Simulation summary

[r2SCAN] AuAg₈ (110) in I4/mmm, 12.2 Å film: specific surface energy = 1.05 J m⁻²
[r2SCAN] Zr₃Fe₂Au (101) in P4/mmm, 8.9 Å film (remark: doubtful: it includes the strain energy of another functional's geometry): specific surface energy = 2.09 J m⁻²
[MS-PBEl] TaSn2 in I4/mcm, (101) surface, 10.8 Å film (remark: doubtful: it includes the strain energy of another functional's geometry): specific surface energy = 1.17 J m⁻²
[MACE-MPA-0 (machine-learned potential)] Co₄ZnGa₃ (112̄0) in R3̄m, 6.0 Å film: specific surface energy = 1.60 J m⁻²
[r2SCAN+D3(BJ)] HfTi₂SiO₈ (010) in Cmm2, 9.7 Å film: specific surface energy = 1.35 J m⁻²
[HISS] FeCoPtNi (100) in I4̄m2, 3.7 Å film (remark: doubtful: it includes the strain energy of another functional's geometry): specific surface energy = 1.46 J m⁻²
[r2SCAN+SOC] LaRuSn₃ (100) in I4mm, 9.5 Å film: specific surface energy = 0.94 J m⁻²
[HSE06] BaSbO2Cl in Cmcm, (100) surface, 5.8 Å film: specific surface energy = 0.61 J m⁻²
[vdW-DF-cx] Ti4Ru5Sn in P4/mmm, (110) surface, 8.7 Å film (remark: doubtful: it includes the strain energy of another functional's geometry): specific surface energy = 2.60 J m⁻²
[LDA] Ti₂Ni₃Cu (112̄0) in P3̄m1, 8.3 Å film: specific surface energy = 2.23 J m⁻²
[PBEsol] ScIrO₄ (010) in P2₁/c, 7.6 Å film: specific surface energy = 1.61 J m⁻²
[HSE06] La₄Sn₂O (100) in I4/mmm, 12.1 Å film (remark: doubtful: it includes the strain energy of another functional's geometry): specific surface energy = 0.87 J m⁻²
[LDA] InAl₃P₂As₂ (010) in Cm, 10.0 Å film (remark: doubtful: it includes the strain energy of another functional's geometry): specific surface energy = 0.92 J m⁻²
[HISS] CaAs₂ (001) in Pnma, 10.4 Å film (remark: doubtful: it includes the strain energy of another functional's geometry): specific surface energy = 0.73 J m⁻²
[r2SCAN] Sc₄Ru₃Fe (100) in I4/mmm, 4.5 Å film: specific surface energy = 1.78 J m⁻²
[r2SCAN] SrAu₅Zn (100) in I4̄m2, 3.6 Å film: specific surface energy = 0.97 J m⁻²
[PET-OMat-S (machine-learned potential)] MgSc2B6 in P6/mmm, (10-10) surface, 18.6 Å film: specific surface energy = 2.81 J m⁻²
[r2SCAN+SOC] Sr2PdAg in P21/m, (010) surface, 6.9 Å film (remark: doubtful: it includes the strain energy of another functional's geometry): specific surface energy = 0.69 J m⁻²
[r2SCAN] RbCo2Se2 in I4/mmm, (101) surface, 7.4 Å film (remark: doubtful: it includes the strain energy of another functional's geometry): specific surface energy = 0.55 J m⁻²
[r2SCAN+rVV10] Fe2P2O7 in C2/m, (010) surface, 4.0 Å film: specific surface energy = 0.89 J m⁻²
[SCAN+rVV10] VCrRuGa (110) in F4̄3m, 8.4 Å film (remark: doubtful: it includes the strain energy of another functional's geometry): specific surface energy = 2.48 J m⁻²
[PET-MAD-S 1.6 (machine-learned potential)] IrB (010) in Pnma, 5.7 Å film: specific surface energy = 2.49 J m⁻²
[SevenNet-l3i5 (machine-learned potential)] Hf₂CoAu (010) in P2₁/m, 6.2 Å film: specific surface energy = 1.38 J m⁻²
[HSE06] Fe₂Ga₃ (0001) in P3̄m1, 9.8 Å film (remark: doubtful: it includes the strain energy of another functional's geometry): specific surface energy = 1.63 J m⁻²